Computed values

Fe2Co2N (P4/mmm), +1.6% biaxial strain in the (001) plane, other dimensions held
functional: DFT-PBE
D(E) averaged from about 0.2 eV below to about 0.2 eV above EF: 0.919 states/eV per atom
spin polarization near the Fermi level: -62.46 %
maximum site-projected spin moment: 2.304 Bohr magnetons
strain energy: 7.431 meV atom⁻¹
average in-plane stress (tensile positive): 6.761 GPa

monoclinic CoNi3Si4 (Pm), at the lattice parameters of PtNi3Si4
functional: r2SCAN+rVV10
D(E) averaged from about 0.2 eV below to about 0.2 eV above EF: 0.290 states/eV per atom

monoclinic PtPd2NiSi4 (Pm), under biaxial strain of +3% in the (001) plane
functional: DFT (LDA)
D(E) averaged from about 0.2 eV below to about 0.2 eV above EF: 0.253 states/eV per atom

trigonal SnMoS2Se2 (P3m1), under biaxial strain of +1.6% in the (0001) plane
functional: r2SCAN+rVV10
D(E) averaged from about 0.2 eV below to about 0.2 eV above EF: 0.155 states/eV per atom

tetragonal InGa2N2As (I-4m2)
functional: PBE+D3(BJ)
D(E) averaged from about 0.2 eV below to about 0.2 eV above EF: 0.129 states/eV per atom

trigonal BiNb2SbS4 (P-3m1), under biaxial strain of -0.5% in the (0001) plane
functional: DFT (LDA)
D(E) averaged from about 0.2 eV below to about 0.2 eV above EF: 0.252 states/eV per atom

hcp Nb (P63/mmc)
functional: MS2
D(E) averaged from about 0.2 eV below to about 0.2 eV above EF: 1.355 states/eV per atom
average electron speed at the Fermi level: 4.808 10⁵ m/s

monoclinic Na2PbGeS4 (C2/m)
functional: DFT-PBEsol
D(E) averaged from about 0.2 eV below to about 0.2 eV above EF: 0.242 states/eV per atom